According to SevenNet-l3i5+D3(BJ) (machine-learned potential), tetragonal Sr$_{2}$CuSb [I4/mmm, no. 139] has an elastic tensor component C$_{44}$ of 16.55 GPa, a Poisson's ratio from the Hill-averaged bulk and shear moduli of 0.346, a polycrystalline longitudinal sound velocity of 3.393 km s⁻¹, a transverse acoustic velocity v$_{T}$ in polycrystalline form of 1.647 km s⁻¹ and an elastic Debye temperature θ$_{D}$ of 179.2 K. According to HSE06, a neutral titanium-on-gallium antisite defect in trigonal Ti$_{2}$Ru$_{3}$Ga [P$\bar{3}$m1, no. 164] (cell size N$_{atoms}$ = 36) has a mean density of states in a window of roughly ±0.4 eV centred on E$_{F}$ of 0.363 states/eV per atom. At the GGA-PBEsol level, monoclinic MgGaAs [C2, no. 5] shows a formation energy from the elements of -0.31 eV per atom. At the SevenNet-l3i5 (machine-learned potential) level, tetragonal La$_{4}$PSe$_{3}$ [I4/mmm, no. 139] shows an atomic volume of 28.3 A^3/atom. At the HSE06 level, O substituting for P (next to 1 Nb and 5 Ta) in TaNbP2 [Pc] (1 in 16) shows a computed highest occupied to lowest unoccupied eigenvalue gap of 0.000 eV. According to r²SCAN, gallium replacing mercury (site 3 of 3) in triclinic Cd$_{2}$Hg$_{3}$Zn$_{2}$Te$_{7}$ [P1, no. 1] (1 in every 6 substituted) has a unit cell dimension a of 4.549 angstrom, a b-axis lattice constant of 10.18 angstrom, a lattice constant c of 11.15 angstrom, a ⟨d$_{NN}$⟩ (dopant site, 4-fold coordination) of 2.734 angstrom and a change in average atomic volume of -0.188 %. According to r²SCAN+rVV10, germanium replacing arsenic in monoclinic AsOF [Cc, no. 9] (1 in every 12 substituted) has a total magnetization of the cell of 1 μB. At the r²SCAN level, a (0 1 0)-oriented monoclinic Ca$_{2}$Fe$_{2}$Ge$_{2}$N surface [C2/m, no. 12] (7.9 Å slab) shows a ⟨d$_{NN}$⟩ of 2.105 angstrom, a film thickness measured between the outermost atomic centers of 6.113 angstrom and a smallest interatomic separation of 1.676 angstrom. At the r²SCAN level, antimony replacing phosphorus in skutterudite RhP$_{3}$ (1 in every 24 substituted) shows a mean density of states in a window of roughly ±0.4 eV centred on E$_{F}$ of 0.117 states/eV per atom. According to PET-OMat-S+D3(BJ) (machine-learned potential), monoclinic HfZr$_{3}$Pd$_{4}$Ge$_{4}$ [Pm, no. 6] has a compression modulus of 160 GPa. According to GGA-PBEsol, a slab model of the (110) surface of Zr$_{3}$Fe$_{2}$Cu (around 9 angstroms thick, outermost copper swapped out for silver) has a workfunction of 4.10 eV. According to r²SCAN, monoclinic Sr$_{2}$MoW$_{3}$S$_{12}$ [C2, no. 5] has an electron band mass of 0.58 m₀. According to HSE06, the (100) surface of ZrInAl2 [I-4m2] (6.0 Å film) (remark: doubtful: it includes the strain energy of another functional's geometry) has a surface energy γ of 1.67 J/m^2. According to PET-OMAD-S (machine-learned potential), triclinic Ir$_{8}$SiO$_{15}$ [P1, no. 1] (dopants far apart) has an E(pair) − E(isolated defects) of -0.442 eV. At the rVV10 level, an isolated sheet of monoclinic TaMoSe$_{3}$Te [Cm, no. 8] (2-layer-thick film) shows a workfunction of 5.21 eV. According to LDA, a (1 1 0)-oriented cubic VIrAl$_{2}$ surface [Fm$\bar{3}$m, no. 225] (6.4 Å slab) has a mean density of states in a window of roughly ±0.2 eV centred on E$_{F}$ of 0.883 states/eV per atom, a spin polarization near the Fermi level of 49.81 % and a largest local magnetic moment (spin contribution) of 1.867 μB. At the PET-OMat-S (machine-learned potential) level, a (0 1 0)-oriented monoclinic InAl$_{2}$N$_{3}$ surface [Cc, no. 9] (4.9 Å slab) shows a surface energy γ of 1.84 J/m^2. At the r²SCAN+rVV10 level, a (0 0 1)-oriented FeGeO$_{3}$ clinopyroxene surface [C2/c, no. 15] (7.5 Å slab) shows a net spin moment of 0.80 μB per atom. According to GGA-PBEsol, a (11$\bar{2}$0)-oriented rhombohedral CsRb$_{4}$I$_{5}$ surface [R$\bar{3}$m, no. 166] (5.2 Å slab) has a CBM depth below vacuum of 1.67 eV. At the GGA-PBEsol level, a (1 1 0)-oriented CsCl-type VRu surface (8.4 Å slab) shows a workfunction of 4.75 eV. According to r²SCAN, a (11$\bar{2}$0)-oriented hexagonal TiNb$_{2}$N$_{3}$ surface [P$\bar{6}$m2, no. 187] (4.4 Å slab) has a mean density of states in a window of roughly ±0.2 eV centred on E$_{F}$ of 0.715 states/eV per atom. According to MGGAC, a neutral germanium-on-silicon antisite defect in hexagonal Sn$_{2}$GeSi [P6$_{3}$mc, no. 186] (cell size N$_{atoms}$ = 32) has a mean density of states in a window of roughly ±0.4 eV centred on E$_{F}$ of 0.119 states/eV per atom. At the GAM level, neutral interstitial tin in tetragonal Sn$_{3}$Ge$_{2}$ [I$\bar{4}$m2, no. 119] (30-atom host supercell, Sn-rich regime) (remark: doubtful: it includes the strain energy of another functional's geometry) shows a ΔE$_{f}$ of 3.04 eV. At the r²SCAN+SOC level, tetragonal Ti$_{2}$TaNbAl$_{12}$ [P4/mmm, no. 123] (remark: doubtful: it includes the strain energy of another functional's geometry) shows a formation energy from the elements of -0.43 eV per atom. At the GGA-PBEsol level, Fe9Co2Pt [P4/mmm] shows a mean density of states in a window of roughly ±0.4 eV centred on E$_{F}$ of 0.767 states/eV per atom, a spin polarization near the Fermi level of -19.07 % and a largest local magnetic moment (spin contribution) of 2.725 μB. According to r²SCAN, a neutral Sr-on-Mg antisite (site 2 of 3) in SrCa2Mg9 [R-3m] (48-atom cell) has a mean density of states in a window of roughly ±0.4 eV centred on E$_{F}$ of 0.575 states/eV per atom. According to r²SCAN, Ga substituting for Pb in SrCaPb [Pnma] (1 in 8) has a total magnetization of the cell of 0.969 μB and a largest local magnetic moment (spin contribution) of 0.271 μB. According to r²SCAN, monoclinic K$_{4}$NiPdTe$_{4}$ [C2/m, no. 12] has a hole effective mass (harmonic mean over directions) of 2.247 m₀, an isotropic shear modulus μ (Hill approximation) of 10.54 GPa, an E$_{Hill}$ of 27.78 GPa, an enthalpy of mixing ΔH$_{mix}$ from the Immm end members K$_{2}$PdTe$_{2}$ and K$_{2}$NiTe$_{2}$ of -0.944 meV/atom, a Poisson's ratio from the Hill-averaged bulk and shear moduli of 0.318 and a polycrystalline longitudinal sound velocity of 3.028 km s⁻¹. According to MS1, chromium replacing tungsten in tetragonal Ti$_{3}$WAl$_{2}$ [P4/mmm, no. 123] (1 in every 4 substituted) (remark: doubtful: it includes the strain energy of another functional's geometry) has a substitutional energy of 0.29 eV. According to PET-OMAD-S (machine-learned potential), tetragonal Hf$_{4}$Ru$_{3}$Ir [I4/mmm, no. 139] has an atomic volume of 16.7 A^3/atom. At the HISS level, a (1 1 0)-oriented cubic NaCdAs surface [F$\bar{4}$3m, no. 216] (13.8 Å slab) shows a computed minimum direct energy gap of 0.891 eV. According to GGA-PBEsol, a slab model of the (001) surface of LaIrGe$_{2}$ (around 9 angstroms thick, outermost iridium swapped out for nickel) has a workfunction of 3.89 eV.